Simulation summary

Within DFT (PBE), the IrO2 (100) surface [P42/mnm, #136] (film thickness 11.3 Å) is found to have an E_vac − E_F of 6.08 eV.
Within DFT (PBE), the Si2CGe (11-20) surface [P3m1, #156] (film thickness 5.2 Å) is found to have an E_vac − E_F of 4.94 eV.
Within DFT (PBE), the (110) surface of MgTiCu2 [P4/mmm] (8.8 Å film) is found to have an E_vac − E_F of 3.98 eV.
A (11-20)-oriented film of AuAg (approximately 9 Å thick, {110} in cubic notation, with cadmium replacing the outermost silver) was studied in DFT (PBEsol), where its E_vac − E_F equals 4.34 eV.
the LuOs2Si2 (100) surface [I4/mmm, #139] (film thickness 4.1 Å) was studied in DFT (PBE), where its E_vac − E_F equals 4.49 eV.
the ordered Hf0.5Zr0.5 (11-20) surface [P-6m2, #187] (film thickness 6.3 Å) was studied in DFT (PBE), where its E_vac − E_F equals 3.10 eV.
Within DFT (PBE), the AgCo3 (111) surface [Pm-3m, #221] (film thickness 8.5 Å) is found to have an E_vac − E_F of 4.84 eV.
the MoRu (11-20) surface [P-6m2, #187] (film thickness 5.5 Å) was studied in DFT (PBEsol), where its E_vac − E_F equals 4.44 eV.
Within DFT-LDA, a sheet of Mg3CuCl8 [P2/m] (1 layer) (remark: doubtful) is found to have an E_vac − E_F of 7.37 eV.
A nanosheet of ordered Hf0.5Ti0.5Te2 was studied in r2SCAN+D3(BJ), where its E_vac − E_F equals 4.81 eV.
Within optB86b-vdW, a (001)-oriented film of NiCu6 (approximately 8 Å thick, {311} in cubic notation, with silver replacing the outermost copper) is found to have an E_vac − E_F of 4.60 eV.
the orthorhombic NiGe (100) surface (film thickness 8.0 Å) was studied in DFT (PBEsol), where its E_vac − E_F equals 4.71 eV.